{"compound": "Cl-terminated Si(001)-(2×1) under −3.0% in-plane strain", "system": "reaction H(g) + Cl* → HCl(g) (abstraction by a radical) at a surface Si atom, 2.22 nm² cell", "method": "HSE06-D3(BJ)//r2SCAN+rVV10", "remark": "not checked against measurements", "adsorption energy before reaction (negative if bound) [eV]": -0.02, "ΔE_rxn from the separated reactants to the separated products [eV]": -0.34, "reaction energy from separated reactants to adsorbed products, before desorption [eV]": -0.57, "desorption energy of the gas-phase product [eV]": 0.24}
{"compound": "hydroxylated (101) face of α-cristobalite (SiO2) bearing 4.9 Q³ silanols per nm²", "system": "etch step (*O)3SiH + HF(g) → (*O)3SiF + H2(g) (HF replacing H), 1.63 nm² cell", "method": "HSE06-D3(BJ)//r2SCAN+rVV10", "remark": "not checked against measurements", "reactant adsorption energy (negative if bound) [eV]": -0.64, "ΔE (separated reactants → separated products) [eV]": -1.30, "reaction energy from separated reactants to adsorbed products [eV]": -1.38, "desorption energy E_des of the volatile product [eV]": 0.08}